First-principles data

## parallel bilayer of H-WTe2 on PtS2 midway between AbC AbA and AbC BcB stacking, sites lettered from the bottom, anions in capitals, strained to a common lattice
r2SCAN+rVV10 results
remark: not checked against measurements
energy relative to AbC AbA stacking: 9.27 meV per unit cell
interlayer spacing between the facing atomic planes: 3.382 Å
electrostatic potential step (vacuum above minus below): 278.9 mV